Computed values

## reaction [Ru(H2O)6]³⁺ + C2H8N2 ⇌ [Ru(C2H8N2)(H2O)4]³⁺ + 2 H2O in aqueous solution, ligand, in any protonation state: ethylenediamine
ωB97M-V/SMD//B3LYP-D4 with 12 explicit outer waters results
remark: this method missed its lab check; the method's mean absolute error on like measurements is 1.8 log units; a structure keeps a stray imaginary mode
log10 of the binding constant at 25 °C: 21.8
standard Gibbs energy of reaction at 25 °C: -124.3 kJ/mol

## Si, Mn_Si defect, charge-state-specific ground-state geometry
hybrid DFT (HSE06) results
remark: a charge isn't stable at this strain
transition level above the valence band top at -2% biaxial strain in the (001) plane in the most favourable orientation (-1/-2): 1.009 eV
transition level above the valence band top at +2% biaxial strain in the (001) plane in the most favourable orientation (-1/-2): 0.957 eV

## dried amorphous SiO2, with strained, exposed Si and 1.4 free OH per nm², C atom (in C2H5; bonded to 2 H and C, and to Si of the surface) of reacted GaEt3 (split into C4H10Ga (on O) and C2H5 (on Si)), coverage 0.69 per nm²
PBEsol ΔSCF on r2SCAN+rVV10 geometries results
remark: its lab check passed, but had no case like this; one small patch, and a learned potential made the glass; the surface is metastable, as it has a lower form; other products may be lower
core-level C 1s binding energy (from the vacuum level of the adsorbate-free surface, calibrated to one measured line): 290.40 eV

## amorphous HfO2 with 6.7 OH groups/nm², surface O atom (bonded to O and 2 Hf; 2.2 Å below the adsorbate-free surface's top heavy atom) beside reacted F2 (split into 2 × F (on Hf)), adsorbate coverage of 0.84 per nm²
r2SCAN ΔSCF on r2SCAN+rVV10 geometries results
remark: its lab check passed, but had no case like this; one small patch, and a learned potential made the glass; other products may be lower; less sure, as electrons probably drifted into a level that the hole pulls down
core-level O 1s binding energy (from the vacuum level of the adsorbate-free surface, calibrated to one measured line): 537.30 eV
core-level O 1s binding-energy shift (relative to the substrate's own line): 2.95 eV
final-state (screening) part of the O 1s shift (relative to the substrate's own line): 0.45 eV

## polar orthorhombic (Pca21) Hf0.5Zr0.5O2, (001) film at -1% biaxial strain, one quasi-random Hf16Zr16O64 cell, uniform polarization reversal with oxygen crossing the cation planes, through Pbcm
HSE06 on r2SCAN+rVV10 geometries results
computed band gap (at the transition state): 5.69 eV

## aqueous conversion of [Co(OH)2(H2O)4] (octahedral, quartet) to [Co(OH)2(H2O)2] (tetrahedral, quartet), any H2O consumed or released counted as liquid water
PBE0-D3(BJ)/SMD//B3LYP-D4 with no outer waters results
remark: not checked against measurements
standard Gibbs energy change at 25 °C: -21.7 kJ/mol

## zinc blende SiGe, V_Si defect, ordered-alloy cell, N↑ − N↓ equivalent to 3 μB with defect charge -1 and 2 μB with defect charge -2
DFT (r2SCAN) results
remark: the spin is unsure; this method missed its lab check
transition level above valence band (-1/-2): 0.61 eV
transition level below conduction band (-1/-2): 0.16 eV

## amorphous InGaZnO_x (In/Ga/Zn molar ratio 2/2/1), Ga atom (bonded to 5 O at 1.88 to 2.22 Å), sample 3, generated by quenching, no defect introduced
DFT (r2SCAN) results
remark: such values missed their lab check; a learned potential made the glass
quadrupole coupling C_Q of ⁷¹Ga: -27.2 MHz
field-gradient asymmetry η: 0.52

## elementary step RhH(PF3)* → Rh(PF3)* + H* on the Si-terminated (011) surface of MnP-type RhSi (axes b < a < c)
r2SCAN+rVV10//rev-vdW-DF2 results
remark: this method puts whole depositions too far uphill
reaction energy (each species adsorbed separately): 0.20 eV

## gaseous TiClBr, name: bromochlorotitanium
ωB97M-V//ωB97X-D3(BJ) results
remark: not checked against measurements; a ground state's spin is unsure; the ion may have a lower form
adiabatic electron affinity: 1.32 eV
anion vertical detachment energy: 1.50 eV

## benzaldehyde adsorbed on bare θ-TaN(0001), ending in Ta, molecularly adsorbed at 1.12 per nm²
r2SCAN+rVV10 results
remark: the surface is metastable, as it has a lower form
deformation energy of the surface: 0.31 eV
deformation energy of the adsorbate: 5.19 eV
interaction energy of the deformed adsorbate and surface: -11.66 eV
nonlocal dispersion term of the adsorption energy: -0.88 eV

## Si(CH3)(OH)2–OSiH3 + H3O⁺(aq) (Si–O acid hydrolysis, low-k OSG cluster model), 1 M etchant, 3 more waters treated explicitly, associative channel
ωB97M-V/C-PCM//B3LYP-D4 results
remark: this method missed its lab check; probably too high, as the hydronium must stay beside the bond
Gibbs energy barrier at 25 °C (largest rise from the reactants or any minimum reached first): 86.9 kJ/mol
log10 of the Eyring rate per bond in s⁻¹ (25 °C, 1 mol/L of etchant): -2.4